First-principles data

Q: What does transition-state theory on r2SCAN+rVV10 give for the reaction [C4H10O3Si]H* + Hf(NMe2)4 → [C4H10O3Si]Hf(NMe2)3* + HNMe2 (Hf(NMe2)4 = tetrakis(dimethylamido)hafnium) at a full inhibitor layer of butyltrihydroxysilane (bound by Si(nBu)(OH)3 + NH2* → SiC4H11O3* + NH3; 3.4 per nm²) on amorphous Si3N4 with surface densities of 4.3 NH2 and 4.3 NH per nm² (A = 1.16 nm², P = 10 Pa) (remark: not checked against measurements; its edge-sharing tetrahedra may be unusually reactive; one patch of a glass that a learned potential made; the slab has a lower form; with estimated vibrations)?
A: The Arrhenius activation energy of the surface reaction starting from the adsorbed state at 250 °C is 0.46 eV, the log10 of the attempt frequency for reaction from the adsorbed state in s⁻¹ at 250 °C is 8.4, the log10 of the rate constant from the adsorbed state in s⁻¹ at 250 °C is 3.9, the log10(k_−1/s⁻¹) for the reverse step at 250 °C is 3.5 and the log10 of the reaction probability per impingement at T = 250 °C is -8.5.

Task: estimate the transition-state theory on r2SCAN+rVV10 result for the reaction O-H* + Si2Cl6 → O-Si(SiCl3)Cl2* + HCl on a-SiO2 with a surface OH coverage of 4.1 per nm² (A = 1.45 nm², P = 10 Pa) (remark: this method missed its lab check on sticking probabilities; one patch of a glass that a learned potential made; the saddle may be that of another motion; the slab has a lower form).
Answer: Arrhenius activation energy of the surface reaction starting from the adsorbed state at 250 °C 0.76 eV, log10 of the attempt frequency for reaction from the adsorbed state in s⁻¹ at 250 °C 11.4, log10 of the rate constant from the adsorbed state in s⁻¹ at 250 °C 4.0, log10(k_−1/s⁻¹) for the reverse step at 250 °C 1.5 and log10 of the reaction probability per impingement at T = 250 °C -6.6

Task: estimate the transition-state theory on r2SCAN+rVV10 result for the reaction HfCp(NMe2)3 → C11H22HfN3* + H* (by C-H scission; HfCp(NMe2)3 = (cyclopentadienyl)tris(dimethylamido)hafnium) at a full inhibitor layer of butanoic acid (bound by nPrCOOH → C4H7O* + O* + ½ H2; 4.0 per nm²), less one molecule per cell, on clean tungsten (110) surface (A = 1.48 nm², P = 10 Pa) (remark: not checked against measurements; with estimated vibrations).
Answer: Arrhenius activation energy of the surface reaction starting from the adsorbed state at 250 °C 1.01 eV, log10 of the attempt frequency for reaction from the adsorbed state in s⁻¹ at 250 °C 13.1, log10 of the rate constant from the adsorbed state in s⁻¹ at 250 °C 3.3, log10(k_−1/s⁻¹) for the reverse step at 250 °C 4.3 and log10 of the reaction probability per impingement at T = 250 °C -2.7

Q: What does transition-state theory on r2SCAN+rVV10 give for the reaction FC6H4NH2 → C6H5FN* + H* (by N-H scission) on clean molybdenum (110) surface (A = 1.12 nm², P = 10 Pa) (remark: this method missed its lab check on sticking probabilities)?
A: The Arrhenius activation energy of the surface reaction starting from the adsorbed state at 250 °C is 0.73 eV, the log10 of the attempt frequency for reaction from the adsorbed state in s⁻¹ at 250 °C is 13.4, the log10 of the rate constant from the adsorbed state in s⁻¹ at 250 °C is 6.4, the log10(k_−1/s⁻¹) for the reverse step at 250 °C is -0.7 and the log10 of the reaction probability per impingement at T = 250 °C is 0.0.

Task: estimate the transition-state theory on ωB97M-V//r2SCAN+rVV10 result for the reaction OH* + BuNH2 → C4H10N* + H2O (BuNH2 = butylamine) on a-Al2O3 with a surface OH coverage of 7.2 per nm² (A = 1.11 nm², P = 10 Pa) (remark: r2SCAN+rVV10 missed its lab check on sticking probabilities; one patch of a glass that a learned potential made; the slab has a lower form).
Answer: Arrhenius activation energy of the surface reaction starting from the adsorbed state at 250 °C 1.66 eV, log10 of the rate constant from the adsorbed state in s⁻¹ at 250 °C -3.1, log10(k_−1/s⁻¹) for the reverse step at 250 °C 9.7 and log10 of the reaction probability per impingement at T = 250 °C -6.1

Task: estimate the transition-state theory on HSE06-D3(BJ)//r2SCAN+rVV10 result for the reaction O-H* + HfCp(NMe2)3 → O-Hf(C5H5)(NMe2)2* + HNMe2 (HfCp(NMe2)3 = (cyclopentadienyl)tris(dimethylamido)hafnium) at a full inhibitor layer of aniline (bound by aniline + OH* → C6H6N* + H2O; 4.2 per nm²), less one molecule per cell, on amorphous HfO2 with 6.7 OH per nm² (1.19 nm² cell, gas at 10 Pa) (remark: not checked against measurements; a surface atom is drawn up, over an unknown barrier; an unconfirmed saddle; one patch of a glass that a learned potential made; with estimated vibrations).
Answer: Arrhenius activation energy of the surface reaction starting from the adsorbed state at 250 °C 1.69 eV, log10 of the rate constant from the adsorbed state in s⁻¹ at 250 °C -6.1, log10(k_−1/s⁻¹) for the reverse step at 250 °C 11.4 and log10 of the reaction probability per impingement at T = 250 °C -17.6

Q: What does transition-state theory on r2SCAN+rVV10 give for the reaction HfCl4 → HfCl4* (between the inhibitors) at a full inhibitor layer of ethanol (bound by EtOH → C2H5O* + ½ H2; 5.7 per nm²) on clean ruthenium (0001) surface (A = 1.57 nm², P = 10 Pa) (remark: not checked against measurements; from a constrained structure, not a true saddle; the inhibitors move aside, over an unknown barrier; the top may be a constrained point on the way into the layer; with estimated vibrations)?
A: The Arrhenius activation energy of the surface reaction starting from the adsorbed state at 250 °C is 0.10 eV, the log10 of the attempt frequency for reaction from the adsorbed state in s⁻¹ at 250 °C is 12.1, the log10 of the rate constant from the adsorbed state in s⁻¹ at 250 °C is 11.1, the log10(k_−1/s⁻¹) for the reverse step at 250 °C is -7.3 and the log10 of the reaction probability per impingement at T = 250 °C is -4.3.

Q: What does transition-state theory on rev-vdW-DF2//r2SCAN+rVV10 give for the reaction [C4H9S]* + Mo(PhEt)2 → [C4H9S]Mo(PhEt)* + PhEt (Mo(PhEt)2 = bis(ethylbenzene)molybdenum) at a full inhibitor layer of butanethiol (bound by BuSH → C4H9S* + ½ H2; 5.6 per nm²), less one molecule per cell, on bare TiN(100) (1.78 nm² cell, gas at 10 Pa) (remark: not checked against measurements; from a constrained structure, not a true saddle; its electronic state is in doubt; the reference layer relaxed to a lower form; with estimated vibrations)?
A: The Arrhenius activation energy of the surface reaction starting from the adsorbed state at 250 °C is 3.62 eV and the log10 of the rate constant from the adsorbed state in s⁻¹ at 250 °C is -22.1.